Calculated properties

| crystal | symmetry | theory | result |
|---|---|---|---|
| europium zirconium sulfide EuZrS$_3$ | Pnma, no. 62 | r2SCAN | mean interband ε″ (800–2500 nm) 4.0 |
| lithium mercury iodide Li$_2$HgI$_4$ | I$\bar{4}$2m, no. 121 | r2SCAN+rVV10 | electron mass m* in the basal (ab) plane 0.41 m_0; electron effective mass along [001] 1.2 m_0 |
| scandium chloride ScCl | R$\bar{3}$m, no. 166 | HSE06 | max. abs. magnetic moment per Sc atom (within atomic spheres) 0.36 μ_B |
| ordered ZrSb$_{0.25}$As$_{0.5}$P$_{0.25}$ | P$\bar{6}$m2, no. 187 | r2SCAN | bulk modulus 123 GPa |
| Co2Ni | Cmcm | r2SCAN | resistivity–mean free path product along the worst axis 9.31 ×10⁻¹⁶ Ω m²; spin polarization of the current 76 % |
| strontium oxide SrO$_2$ | I4/mmm, no. 139 | r2SCAN | pressure coefficient of the band gap dE_g/dP -12.7 meV/GPa; theoretical volumetric deformation potential of the energy gap 1.08 eV; theoretical a$_V$ (lowest direct gap) 1.08 eV; K 85.1 GPa |
| thallium tin sulfide Tl$_2$SnS$_2$ | P2$_1$/c, no. 14 | r2SCAN+rVV10 | S 3p orbital occupancy per atom 4.6; occupied S 3p band centre relative to the VBM -2.95 eV |
| cobalt iridium arsenide CoIrAs$_6$ | C2/m, no. 12 | r2SCAN | Co 3d partial density of states at the Fermi level per eV per Co atom 0.008; Ir 5d partial density of states at the Fermi level per eV per Ir atom 0.001; As 4s partial density of states at the Fermi level per eV per As atom 0.001; As 4p partial density of states at the Fermi level per eV per As atom 0.001 |